First-principles data

Co2Pd2Fe (space group I4mm) was studied in HSE, where its density of states within about 0.2 eV of the Fermi level equals 0.283 states/eV per atom, its spin polarisation near the Fermi level equals -27.08 % and its largest spin moment on one atom equals 3.416 μB.